With transition-state theory on optB88-vdW//r2SCAN+rVV10, we obtain for dicarbonyl(methylcyclopentadienyl)(nitrosyl)molybdenum adsorbed on a full inhibitor layer of aniline (bound by aniline → C6H6N* + ½ H2; 2.6 per nm²), less one molecule per cell, on Mo(110) (clean surface) (A = 1.54 nm² per cell) (remark: not checked against measurements; the adsorbed molecule has taken so much charge that it has all but reacted; with estimated vibrations) a molecular desorption activation energy from the local Arrhenius slope at 250 °C of 5.68 eV, a log10 of the molecular desorption rate constant in s⁻¹ at 150 °C of -46.3, a log10 of the molecular desorption rate constant in s⁻¹ at 250 °C of -33.4 and a log10 of the molecular desorption rate constant in s⁻¹ at 350 °C of -24.6.
With transition-state theory on optB88-vdW//r2SCAN+rVV10, we obtain for the reaction O-[C10H23Si]* + MoCl5 → O-MoCl4* + [C10H23Si]Cl at a full inhibitor layer of (dimethylamino)dimethyl(octyl)silane (bound by SiMe2(nOct)(NMe2) + H* → SiC10H23* + C2H7N; 2.8 per nm²) on amorphous SiO2 with 4.1 OH per nm² (1.45 nm² cell, gas at 10 Pa) (remark: not checked against measurements; one patch of a glass that a learned potential made; the slab has a lower form; with estimated vibrations) a base-10 logarithm of the per-site net rate in s⁻¹ at 250 °C, assuming no competing reactions of -16.7, a base-10 logarithm of the per-site net rate in s⁻¹ at 400 °C, assuming no competing reactions of -13.1 and a base-10 logarithm of the per-site net rate in s⁻¹ at 550 °C, assuming no competing reactions of -10.8.
Calculations on the reaction [C2H3O2]* + Ru(cymene)(chd) → [C2H3O2]Ru(cymene)* + chd (Ru(cymene)(chd) = (1,3-cyclohexadiene)(p-cymene)ruthenium) at a full inhibitor layer of acetic acid (bound by AcOH → C2H3O2* + ½ H2; 5.6 per nm²), less one molecule per cell, on bare TiN(100) (1.78 nm² cell, gas at 10 Pa) with transition-state theory on r2SCAN+rVV10 (remark: not checked against measurements; a higher saddle may lie on the way; from a constrained structure, not a true saddle; with estimated vibrations) yield an activation energy of the reaction from the adsorbed state, from the local Arrhenius slope at 250 °C of 3.79 eV, a log10 of the frequency factor for reaction of the adsorbed molecule in s⁻¹ at 250 °C of 12.6, a log10(k/s⁻¹) from the adsorbed state at 250 °C of -23.9 and a log10 of the reactive uptake coefficient at 250 °C of -33.4.
With transition-state theory on optB88-vdW//r2SCAN+rVV10, we obtain for the reaction HfCpCl3 → Hf(C5H5)Cl2* + Cl* (HfCpCl3 = trichloro(cyclopentadienyl)hafnium) at a full inhibitor layer of butanethiol (bound by BuSH → C4H9S* + ½ H2; 6.1 per nm²), less one molecule per cell, on bare W(110) (1.48 nm² cell, gas at 10 Pa) (remark: not checked against measurements; from a constrained structure, not a true saddle; the inhibitors move aside, over an unknown barrier; the product can fall back, so it assumes a further step that takes 1 s; the reference layer relaxed to a lower form; the top may be a constrained point on the way into the layer; with estimated vibrations) a base-10 logarithm of the per-site net rate in s⁻¹ at 150 °C, assuming no competing reactions of -31.5, a base-10 logarithm of the per-site net rate in s⁻¹ at 250 °C, assuming no competing reactions of -28.3 and a base-10 logarithm of the per-site net rate in s⁻¹ at 350 °C, assuming no competing reactions of -26.2.
With HSE06-D3(BJ)//r2SCAN+rVV10, we obtain for the reaction O-[C3H9Si]* + MoO2Cl2 → O-MoO2Cl* + [C3H9Si]Cl at a full inhibitor layer of (dimethylamino)trimethylsilane (bound by SiMe3(NMe2) + H* → SiC3H9* + C2H7N; 3.1 per nm²) on hydroxylated monoclinic HfO2(-111) surface with 2.3 terminal and 2.3 bridging OH groups per nm² (A = 1.31 nm² per cell) (remark: not checked against measurements) an adsorbed-product state energy with respect to the isolated reactants of -1.27 eV and an E(separated products) − E(separated reactants) of -0.98 eV.
With transition-state theory on r2SCAN+rVV10, we obtain for the reaction [C5H4N]* + MoCl5 → Cl* + [C5H4N]MoCl4* at a full inhibitor layer of pyridine (bound by pyridine → C5H4N* + ½ H2; 4.2 per nm²) on Pt(111) (clean surface) (1.67 nm² surface unit cell, gas-phase pressure of 10 Pa) (remark: not checked against measurements; each molecule is taken to wait as the bound ion; from a constrained structure, not a true saddle; the adsorbed precursor is ionized, so this holds only at about one per cell; the product can fall back, so it assumes a further step that takes 1 s; with estimated vibrations) a base-10 logarithm of the per-site net rate in s⁻¹ at 250 °C, assuming no competing reactions of -14.0, a base-10 logarithm of the per-site net rate in s⁻¹ at 400 °C, assuming no competing reactions of -11.0 and a base-10 logarithm of the per-site net rate in s⁻¹ at 550 °C, assuming no competing reactions of -9.3.
With r2SCAN+rVV10, we obtain for the reaction [C4H9S]* + TiI4 → I* + [C4H9S]TiI3 at a full inhibitor layer of butanethiol (bound by BuSH → C4H9S* + ½ H2; 5.7 per nm²) on Ru(0001) (clean surface) (A = 1.57 nm² per cell) (remark: not checked against measurements; a higher saddle may lie on the way; an inhibitor lifts off the surface, over an unknown barrier; includes a rearrangement of the surface; the top may be a constrained point on the way into the layer) an apparent barrier (transition state vs. separated reactants) of 1.69 eV.
Calculations on the reaction TiI4 → TiI3* + I* at a full inhibitor layer of aniline (bound by aniline → C6H6N* + ½ H2; 5.4 per nm²) on bare Cu(111) (1.48 nm² cell) with r2SCAN+rVV10 (remark: not checked against measurements; from a constrained structure, not a true saddle; its electronic state is in doubt) yield an apparent barrier (transition state vs. separated reactants) of 3.62 eV, an E_TS − E_IS, with the adsorbed state as initial state (IS) of 4.09 eV and a ΔE‡ shift of the TS level by the inhibitor (inhibited − uninhibited, best site on each) of 6.66 eV.
Calculations on the reaction RuCp2 → C10H9Ru* + H* (by C-H scission, and then H2O leaves to the gas, taking the surface's OH with it; RuCp2 = bis(cyclopentadienyl)ruthenium) on a-MoO3 surface (4.1 OH nm⁻²) representing the native oxide of molybdenum (1.46 nm² surface unit cell, gas-phase pressure of 10 Pa) with transition-state theory on optB88-vdW//r2SCAN+rVV10 (remark: r2SCAN+rVV10 missed its lab check on sticking probabilities; a lower path may exist; a spin crossing wasn't calculated; a structure isn't fully relaxed; an electron probably moves on adsorption; from a constrained structure, not a true saddle; its electronic state is in doubt; one patch of a glass that a learned potential made; the adsorbed molecule is an ion; the path was followed in a higher electronic state; with estimated vibrations) yield an activation energy of the reaction from the adsorbed state, from the local Arrhenius slope at 250 °C of 1.48 eV and a log10(k/s⁻¹) from the adsorbed state at 250 °C of -2.2.
Calculations on bis(ethylcyclopentadienyl)ruthenium adsorbed on a full inhibitor layer of bis(dimethylamino)dimethylsilane (bound by SiMe2(NMe2)2 + H* → SiC4H12N* + C2H7N; 1.9 per nm²) on disordered RuO2 layer on Ru(0001), with 3.8 OH per nm² (a model of ruthenium's native oxide) (A = 1.57 nm² per cell) with r2SCAN+rVV10 (remark: not checked against measurements; one patch of a glass that a learned potential made) yield a molecular ΔE_ads (negative for binding) of -0.83 eV.
With r2SCAN+rVV10, we obtain for the reaction N-H* + Mo(PhEt)2 → N-Mo(PhEt)(PhEt·H)* (Mo(PhEt)2 = bis(ethylbenzene)molybdenum) on amorphous Si3N4 with 4.3 F and 4.3 NH per nm² (1.16 nm² cell) (remark: this method missed its lab check on barriers; a lower path may exist; crowded by its periodic images; its edge-sharing tetrahedra may be unusually reactive; one patch of a glass that a learned potential made; the slab has a lower form) an E_TS − E_IS, with the adsorbed state as initial state (IS) of 2.09 eV.
With r2SCAN+rVV10, we obtain for the reaction Si-H* + MoO2Cl2 → Si-MoO2Cl* + HCl on H–Si(110) (every top-layer Si singly H-terminated) (A = 1.25 nm² per cell) (remark: this method missed its lab check on barriers; a higher saddle may lie on the way; a spin crossing wasn't calculated; an unconfirmed saddle) an E_TS − E_IS, with the adsorbed state as initial state (IS) of 1.72 eV and an apparent barrier (transition state vs. separated reactants) of 1.37 eV.